compound; space group; case; theory; remark; result
RhPt3; I4/mmm; (100) surface, 5.8 Å film; HSE12s; -; computed bandgap 0.00 eV
Fe₂AlB₂ MAB phase; -; Zn_{Al}, doped with 10% zinc; r²SCAN; -; "D(E) averaged from about 0.4 eV below to about 0.4 eV above EF 0.233 states/eV per atom; spin polarization around the Fermi energy 18.62 %; M_tot per cell 28.87 μ_B; maximum spin magnetic moment on a single atom 1.570 μ_B"
TbNi2Si2; I4/mmm; (100) surface, 5.9 Å film; GGA-PBEsol; -; surface energy per unit area 1.99 J/m2
ZrPdSi (zirconium palladium silicide); #157; Ga_{Si} (next to 6 Pd and 3 Zr), substituted fraction x = 1/9; MS-PBEl; -; D(E) averaged from about 0.4 eV below to about 0.4 eV above EF 0.478 states/eV per atom
ZrTiPd intermetallic; #107; Sc_{Ti}, substituted fraction x = 1/9; r²SCAN; -; ΔE_sub -0.11 eV
HfWSi; Pnma; Ru substituting for Hf, 1 in 8; SevenNet-l3i5 (machine-learned potential); -; ΔE_sub 1.48 eV
Co₃Ga₂Ge (cobalt gallium germanide); #65; neutral V_{Co} (next to 6 Co, 4 Ga and 4 Ge), vs. pure elements, 24 atoms/cell; HSE; doubtful: it includes the strain energy of another functional's geometry; defect formation energy 0.57 eV
Cu₅Sb (copper antimonide); #12; (010) surface plane, 7.5 Å thin film; GGA-PBEsol; doubtful; D(E) averaged from about 0.2 eV below to about 0.2 eV above EF 0.232 states/eV per atom
ordered Cd₀.₂Hg₀.₈S₀.₄Se₀.₆(100) slab; #119; 8.5 Å thin film; HSE; -; electron affinity (EA) 4.47 eV
Ti2Al; Pnma; (010) surface, 9.0 Å film; r2SCAN+D3(BJ); -; D(E) averaged from about 0.2 eV below to about 0.2 eV above EF 1.125 states/eV per atom
UIrGa5; P4/mmm; neutral Ir vacancy, 28-atom cell; DFT-LDA; doubtful: the cells may be in different spin or electronic states, so their differences needn't come from the stated change; "D(E) averaged from about 0.4 eV below to about 0.4 eV above EF 0.830 states/eV per atom; M_tot per cell 0.221 μ_B"
SrMgC₄ (strontium magnesium carbide); #12; -; BEEF-vdW; doubtful: it includes the strain energy of another functional's geometry; formation energy from the elements 0.02 eV/atom